{"formula": "monoclinic Y5TeSe5", "sg": "No. 12", "xc": "r2SCAN+rVV10", "formation energy [eV per atom]": -2.02}